Formula & Symmetry & System & Functional & Remark & Result & experimental value \\
\hline
TiTaIn$_{2}$ & #123 & (110) facet, 6.2 Å slab & r2SCAN-L & doubtful: it includes the strain energy of another functional's geometry & surface energy 1.3 J/m2 & - \\
HfMoCN & #157 & - & DFT-HSE06 & - & bulk modulus 266 GPa & - \\
K$_{4}$Pd$_{2}$H$_{6}$BrCl & #44 & - & DFT-HSE06 & - & energy of formation -0.7 eV/atom & - \\
PbCd2Se3 & C2/c & (010) surface, 6.2 Å film & DFT-HSE06 & - & surface energy 0.5 J/m2 & - \\
Y$_{10}$In$_{3}$Te$_{3}$ & #189 & neutral In$_{\mathrm{Te}}$ defect, 32-atom simulation cell, with respect to the elemental phases & DFT-r2SCAN & - & defect formation energy 1.4 eV & - \\
Ba$_{2}$MgSbO$_{6}$ & #225 & As$_{\mathrm{Sb}}$ defect, 1-in-4 replacement & DFT-HSE06 & - & substitution energy 0.6 eV & - \\
Ca$_{3}$Mg$_{7}$Zn$_{4}$ & #12 & - & DFT-r2SCAN & - & density of states within about 0.4 eV of the Fermi level 0.518 states/eV per atom & - \\
Ag$_{3}$Cu$_{2}$ & #166 & Fe$_{\mathrm{Cu}}$ defect (next to 3 Ag and 9 Cu), 1-in-16 replacement & DFT-PBEsol & - & substitution energy 0.9 eV & - \\
BaHfAs$_{2}$ & #166 & (11-20) facet, 10.0 Å slab & DFT-r2SCAN & - & work function 3.3 eV & - \\
FePdNi$_{3}$ & #2 & (001) facet, 10.7 Å slab & DFT-HSE06 & - & work function 3.8 eV & - \\
KYIn$_{2}$Cl$_{6}$ & #146 & Tl$_{\mathrm{In}}$ defect (site 2 of 2), 1-in-6 replacement & AM05 & doubtful: it includes the strain energy of another functional's geometry & substitution energy -0.5 eV & - \\
Y$_{5}$PdCu$_{4}$ & #123 & - & DFT-r2SCAN & - & energy of formation -0.4 eV/atom & - \\
V$_{3}$Pd$_{2}$ & #139 & neutral Va$_{\mathrm{Pd}}$ defect, in the vanadium-rich limit, using a cell of 25 atoms & TM & doubtful: it includes the strain energy of another functional's geometry & defect formation energy 1.9 eV & - \\
CuSO$_{4}$ & #11 & - & HSE06+D3(BJ) & not the ground state & hole mass (harmonic mean over directions) 2.105 m_e; largest spin moment on one atom 0.753 μB & CuSO4 (Pnma): ordered moment = 0.83 μB (for Cu, 4.2 K) \\
ScAlGa$_{2}$Nb$_{4}$O$_{16}$ & #1 & - & MACE-MPA-0 (machine-learned potential) & - & shear modulus (Hill average) 61.09 GPa; Young's modulus (Hill average) 164.0 GPa; highest zone-centre vibration of the computed cell 782.5 cm⁻¹; energy of mixing from ScGaNb2O8 and AlGaNb2O8 in the P-1 structure 5.348 meV/atom; Poisson's ratio (Hill average) 0.343; longitudinal speed of sound in a polycrystal 7.016 km/s & - \\
InAlTe3 & R3m & - & rVV10 & without LO-TO splitting & top optical phonon 248 cm-1 & - \\
AuInSn & #186 & - & DFT-r2SCAN & - & lattice constant a 4.538 Å; lattice constant c 8.187 Å & - \\
beta-MgMoO4 & C2/m & Ag substituting for Mo (site 1 of 2), 1 in 4 & PBEsol+SOC & - & net spin moment of the cell 2.995 μB; largest spin moment on one atom 0.694 μB; largest orbital moment on one atom, in size 0.011 μB & - \\
ZrPd$_{4}$Al$_{3}$ & #166 & - & DFT-PBEsol & - & volume 15 Å³/atom & - \\
Fe$_{2}$Ge & #189 & Cr$_{\mathrm{Fe}}$ defect (12-fold site), 1-in-18 replacement & r2SCAN+rVV10 & doubtful: the cells may differ in a second way, such as a distortion that only some of them made, so their differences needn't come from the stated change & density of states within about 0.4 eV of the Fermi level 0.552 states/eV per atom; spin polarisation near the Fermi level -55.40 %; net spin moment of the cell 41.72 μB; largest spin moment on one atom 2.721 μB & - \\
HgSb$_{2}$S$_{2}$Cl$_{2}$ & #12 & - & DFT-r2SCAN & - & volume 28 Å³/atom & - \\
CuSiAsS & R3m & (11-20) surface, 3.8 Å film & DFT (LDA) & - & electron affinity 4.3 eV & - \\
CeNiGa$_{6}$ & #123 & neutral Ni$_{\mathrm{Ga}}$ defect (next to 5 Ga), 32-atom simulation cell, with respect to the elemental phases & DFT-PBEsol & - & defect formation energy -0.8 eV & - \\
CsRb$_{2}$Ag$_{3}$Bi$_{2}$ & #166 & neutral H$_{\mathrm{i}}$ defect, 32-atom simulation cell, with respect to the elemental phases & DFT-HSE06 & doubtful: it includes the strain energy of another functional's geometry & defect formation energy 1.3 eV & - \\
W$_{3}$MoGe$_{2}$Si$_{6}$ & #12 & Ga$_{\mathrm{Si}}$ defect (next to 3 Mo, 5 Si and 2 W), 1-in-18 replacement & OFR2 & doubtful: it includes the strain energy of another functional's geometry & substitution energy 0.4 eV & - \\
Hf3Zr3NiSb2 & P31m & neutral Sb vacancy, 27-atom cell, from the pure elements & DFT-HSE06 & doubtful: it includes the strain energy of another functional's geometry & defect formation energy 4.9 eV & - \\
TiNbV$_{4}$ & #216 & - & vdW-DF3-opt1 & - & density of states within about 0.4 eV of the Fermi level 1.619 states/eV per atom & - \\
Hf$_{6}$TiC$_{7}$ & #166 & neutral Va$_{\mathrm{C}}$ defect (site 1 of 4), 42 atoms per supercell & r2SCAN+SOC & - & density of states within about 0.4 eV of the Fermi level 0.152 states/eV per atom & - \\
Ag$_{4}$Cu & #129 & (100) facet, 7.1 Å slab & DFT-HSE06 & doubtful: it includes the strain energy of another functional's geometry & surface energy 1.0 J/m2 & - \\
Nb2Si3C5 & P3m1 & neutral C vacancy (site 1 of 5), 40-atom cell, from the pure elements & DFT-PBEsol & - & defect formation energy 1.9 eV & - \\
Hg$_{2}$Zn$_{2}$S$_{2}$TeSe & #8 & - & DFT-HSE06 & - & theoretical band gap 0.7 eV & - \\
Al$_{2}$B$_{6}$P$_{2}$Sb$_{5}$As & #8 & - & DFT-HSE06 & - & density of states within about 0.4 eV of the Fermi level 0.054 states/eV per atom & - \\